Fe3CrV4O16 (C2) by r2SCAN+U → calculated smallest direct gap 2.12 eV
NiAs-type PtSn (#194), (10-10) face by GGA-PBEsol → surface energy σ 1.1 J/m2
cubic Zr3Al2O (#213) by HSE → calculated E_gap 0.0 eV
TiTaB3 (Cmcm) by r²SCAN → mean atomic volume 10 Å³ per atom
tetragonal LiPd2O4 (#141) by r²SCAN → formation energy from the elements -0.8 eV per atom
tetragonal Mg3Cu2 (#127), (101) face by r²SCAN → surface energy σ 1.1 J/m2
monoclinic Cs2SnGeS4 (#14) by HSE → calculated smallest direct gap 3.52 eV
monoclinic Tm2GeO5 (#14) by HSE (remark: 4f levels left out) → calculated E_gap 5.6 eV
rhombohedral CaW6O12 (#148), (10-11) face by r²SCAN → ionization potential (IP) 5.5 eV
AlB2-type TiB2 (#191) by revTPSS → net spin moment 0.0 μ_B/atom
calcite-type InBO3 by r2SCAN+rVV10, averaged at 300 K → mean hole effective mass m_h* 1.73 m₀
cubic BeAl2O4 (#227) by DFT-LDA → calculated density 3.80 g cm⁻³, decomposition energy (negative if stable) 53 meV atom⁻¹ [lab value: BeAl2O4 (chrysoberyl, Pnma): density = 3.73 g/cm³ (alexandrite variety)]